{"formula": "CaRu₂GeAs", "sg": "I4mm, no. 107", "xc": "r2SCAN meta-GGA", "lattice constant a [Å]": 4.218, "lattice constant c [Å]": 10.10, "density [g/cm³]": 7.203, "mean distance to the nearest neighbour [Å]": 2.585, "mean distance from As to its 5 nearest neighbours [Å]": 2.466}
{"formula": "YBiO₂S", "sg": "P3m1, no. 156", "xc": "HSE06 hybrid DFT", "lattice constant a [Å]": 3.858, "lattice constant c [Å]": 6.710, "density [g/cm³]": 6.948, "mean distance to the nearest neighbour [Å]": 2.405}